First-principles data

Within r²SCAN+rVV10, a shorted capacitor of tetragonal (P4mm) BaTiO3 (001) between Pt(001) electrodes (17 cation planes thick, ending in BaO, at -3% biaxial strain, fcc Pt strained to fit the film, single domain, at the interface that the polarization points away from) (remark: not checked against measurements; an interface reacted) is found to have a number of contacts from film O to electrode Pt, normalized by interface area of 6.8 per nm², a length of the shortest contact between oxygen in the film and platinum in the electrode of 2.04 Å, an average O(film)–Pt(electrode) contact distance of 2.04 Å, a number of contacts from film Ba to electrode Pt, normalized by interface area of 33.8 per nm², a length of the shortest contact between barium in the film and platinum in the electrode of 2.99 Å and an average Ba(film)–Pt(electrode) contact distance of 3.59 Å.
Within r²SCAN+rVV10, the Pt/o-Hf0.5Zr0.5O2/Pt stack in short circuit ((001)-oriented Pca2_1 film, (111)-oriented metal) (8 cation planes thick, ordered alloy, fcc Pt strained to fit the film, abrupt single-domain model, polarization counted from cubic fluorite, at the interface that the polarization points toward) (remark: not checked against measurements; the electrode is strained by up to 5.7%; an electrode reconstructed) is found to have a number of contacts from film O to electrode Pt, normalized by interface area of 7.6 per nm², a length of the shortest contact between oxygen in the film and platinum in the electrode of 2.16 Å, an average O(film)–Pt(electrode) contact distance of 2.18 Å, a number of contacts from film Hf to electrode Pt, normalized by interface area of 15.1 per nm², a length of the shortest contact between hafnium in the film and platinum in the electrode of 2.93 Å and an average Hf(film)–Pt(electrode) contact distance of 3.02 Å.